DFT results

According to HISS, C at the Si site near the SiO₂/polar 4H-SiC interfaces, model no. 3 (SiO₂/4H-SiC interface #1 (Si-face, (0001)), 1.7 Å on the amorphous SiO₂ side, bonded to 4 O) (remark: one site in one model; the same calculation in HSE06 missed its lab check) has an effective correlation energy U (charge -1) of -1.89 eV.
According to TASK, a vacant O site near the interface of the Hf₀.₅Zr₀.₅O₂/SiO₂ stack on the (001) face of Si (0.6 Å into the amorphous SiO2 from interface 2, the first interface of SiO2 with Hf0.5Zr0.5O2, at a site bonded to 2 Si) (remark: one site in one model; the carrier is trapped on other atoms nearby; not converged with the cell's size; the same calculation in HSE06 missed its lab check) has an effective correlation energy U (charge +1) of -2.21 eV.
At the HISS level, H interstitial near the amorphous HfO₂/amorphous Al₂O₃ interface (1.1 Å from interface 1 in a-Al₂O₃, bonded to 1 O for q = +1 and to 1 Al + 1 Hf for q = -1) (remark: one site in one model; its depth differs with its charge; the same calculation in HSE06 missed its lab check) shows an effective correlation energy U (charge 0) of -3.28 eV.
According to TASK, a near-interface P vacancy, Al₂O₃ on In-terminated (001) InP (1.9 Å into the InP from interface 2, the lower cation-terminated (001) face of InP against Al2O3, at a site bonded to 4 In) (remark: one site in one model; the defect moves or rebonds away from this site; includes a wider rearrangement of the stack; the same calculation in HSE06 missed its lab check) has an effective correlation energy U (charge +2) of -0.37 eV, an effective correlation energy U (charge +1) of 1.08 eV and an effective correlation energy U (charge 0) of 0.30 eV.